First-principles data

At the HSEsol level, a 2D form of MoSSe (two layers, parallel, S over a hollow) shows a calculated minimum direct energy gap of 1.550 eV.

At the HSE06@PBE level, a 2D form of ZrAsBr (two layers, parallel, As over Br) shows a calculated minimum direct energy gap of 1.964 eV.

According to HSE06, a 2D form of GaSe (gallium selenide) (two layers, parallel, Se over Se) has a calculated minimum direct energy gap of 2.715 eV.

At the HSE03 level, a 2D form of InTe (indium monotelluride) (two layers, turned 180°, Te over In) shows a calculated minimum direct energy gap of 1.556 eV.

According to PBE, a 2D form of HfSSe (two layers, parallel, S over Se) has a calculated minimum direct energy gap of 1.534 eV.

At the HSE06 level, a 2D form of PtSe2 (platinum diselenide) (two layers, parallel, Se over Se) shows a calculated minimum direct energy gap of 1.573 eV.

According to HSE06, a sheet of In2SeS (two layers, turned 180°, Se over S) has a calculated minimum direct energy gap of 2.206 eV.

According to PBEsol, a 2D form of WTe2 (tungsten ditelluride) (two layers, turned 180°, Te over W) has a calculated minimum direct energy gap of 1.059 eV.

At the LDA (VWN) level, a 2D form of ZrS2 (zirconium disulfide) (two layers, parallel, S over a deeper S) shows a calculated minimum direct energy gap of 1.526 eV.

At the r2SCAN+rVV10+SOC level, a sheet of WS2 shows a calculated minimum direct energy gap of 1.786 eV.

According to LDA, a 2D form of ordered GaSe0.5S0.5 (two layers, parallel, S over Se) has a calculated minimum direct energy gap of 1.682 eV.

At the HSEsol level, a 2D form of Bi2Te3 (bismuth telluride) shows a calculated minimum direct energy gap of 1.780 eV.

At the optB86b-vdW level, a 2D form of WSeTe (two layers, turned 180°, Te over a hollow) shows a calculated minimum direct energy gap of 0.954 eV.

At the PBE0@PBE level, a 2D form of ordered In0.5Ga0.5Se (two layers, turned 180°, Se over Se) shows a calculated minimum direct energy gap of 2.621 eV.

At the PBE0@PBE level, a 2D form of GaTe (gallium telluride) (two layers, parallel, Te over Te) shows a calculated minimum direct energy gap of 2.808 eV.

At the HSE06@PBE level, a 2D form of ordered GaTe0.5Se0.5 (two layers, parallel, Se over Te) shows a calculated minimum direct energy gap of 1.552 eV.

At the HSE06 level, a 2D form of BiSbSe3 (two layers, parallel, Se over a deeper Se) shows a calculated minimum direct energy gap of 0.742 eV.

At the PBE+D3(BJ) level, a 2D form of WSe2 (tungsten diselenide) (two layers, turned 180°, Se over Se) shows a calculated minimum direct energy gap of 1.693 eV.

According to PBE+D3(BJ), a 2D form of InSe (indium monoselenide) (two layers, parallel, Se over In) has a calculated minimum direct energy gap of 1.149 eV.

At the PBE+D3(BJ) level, a 2D form of SnO2 (tin dioxide) (two layers, turned 180°, O over O) shows a calculated minimum direct energy gap of 2.856 eV.

According to r2SCAN, a 2D form of SnBiSbTe4 (two layers, turned 180°, Te over a deeper Te) has a calculated minimum direct energy gap of 0.646 eV.

According to PBE+D3(BJ), a 2D form of PbI2 (lead iodide) (two layers, parallel, I over a deeper I) has a calculated minimum direct energy gap of 2.469 eV.

According to r2SCAN+rVV10, a 2D form of InS (indium monosulfide) (two layers, turned 180°, S over In) has a calculated minimum direct energy gap of 1.878 eV.

According to LDA, a 2D form of GeSe (germanium selenide) (two layers, turned 180°, Ge over Ge) has a calculated minimum direct energy gap of 1.532 eV.

At the LDA level, a 2D form of GeBiSbTe4 shows a calculated minimum direct energy gap of 0.577 eV.

According to r2SCAN, a 2D form of AsSbSe2Te (two layers, parallel, Se over Se) has a calculated minimum direct energy gap of 0.596 eV.

According to PBE+D3(BJ), a 2D form of ZrNBr (zirconium nitride bromide) (two layers, parallel, Br over N) has a calculated minimum direct energy gap of 2.043 eV.

According to PBEsol+D3(BJ), a sheet of Sb2SSeTe (two layers, parallel, Te over Sb) has a calculated minimum direct energy gap of 0.475 eV.

At the HSE06 level, a 2D form of TiSe2 (titanium diselenide) shows a calculated minimum direct energy gap of 1.698 eV.

According to HSE06, a 2D form of GeC (germanium carbide) (two layers, parallel, C over C) has a calculated minimum direct energy gap of 2.141 eV.

According to HSEsol, a 2D form of BiSbTe3 (two layers, turned 180°, Te over a deeper Te) has a calculated minimum direct energy gap of 0.784 eV.

At the HSE06@PBE level, a 2D form of PbBr2 (lead bromide) (two layers, parallel, Br over Pb) shows a calculated minimum direct energy gap of 3.627 eV.